trigonal PtSTe (space group No. 156) | SCAN | D(E) averaged from about 0.4 eV below to about 0.4 eV above EF: 0.223 states/eV per atom
tetragonal Pb₄SnS₃Te₂ (010) surface (space group No. 107), film 9.3 angstroms in thickness | optB88-vdW (remark: doubtful: it includes the strain energy of another functional's geometry) | γ_surf: 0.35 J/m²
aluminium arsenide (AlAs), (101̄0)-cut slab, around 14 angstroms thick, outermost arsenic swapped out for nitrogen | r²SCAN+rVV10 | VBM depth below vacuum: 4.96 eV
CuPt-ordered In₀.₅Al₀.₅P (112̄0) surface (space group No. 160), film 8.0 angstroms in thickness | HSE06@PBE | VBM depth below vacuum: 5.94 eV
triclinic ordered Sn₀.₂₅Si₀.₇₅ (space group No. 1), silicon-site phosphorus (P_Si) (site 9 of 9), substitution level 1/18 | r2SCAN | D(E) averaged from about 0.4 eV below to about 0.4 eV above EF: 0.169 states/eV per atom
monoclinic Ru₂GaP (100) surface (space group No. 4), film 4.7 angstroms in thickness | PBEsol | γ_surf: 2.16 J/m²
hexagonal vanadium(III) nitride (VN) (space group No. 194), nitrogen-site sulfur (S_N), with 12.5% sulfur | r2SCAN | D(E) averaged from about 0.4 eV below to about 0.4 eV above EF: 0.547 states/eV per atom
monoclinic TiNbSiGe (010) surface (space group No. 8), film 9.1 angstroms in thickness | r2SCAN | vacuum work function: 4.22 eV